HSE run on theta-Al2O3 (C2/m), Mg on Al's site next to Si on Al's site, in its lowest form at each charge (remark: the pair may not be bound; not checked against measurements) finished: lowest principal value of the elastic dipole (positive if it expands the crystal) (charge -2, Fermi level at the valence band top) = 4.1 eV, middle principal value of the elastic dipole (positive if it expands the crystal) (charge -2, Fermi level at the valence band top) = 12.5 eV, highest principal value of the elastic dipole (positive if it expands the crystal) (charge -2, Fermi level at the valence band top) = 21.6 eV
r²SCAN run on monoclinic HfO2 (P21/c), Al on Hf's site next to Ta on Hf's site, in its lowest form at each charge (remark: the pair may not be bound; the supercell may bias an open shell's anisotropy; not checked against measurements) finished: lowest principal value of the elastic dipole (positive if it expands the crystal) (charge -2, Fermi level at the valence band top) = -16.6 eV, middle principal value of the elastic dipole (positive if it expands the crystal) (charge -2, Fermi level at the valence band top) = -1.4 eV, highest principal value of the elastic dipole (positive if it expands the crystal) (charge -2, Fermi level at the valence band top) = 2.9 eV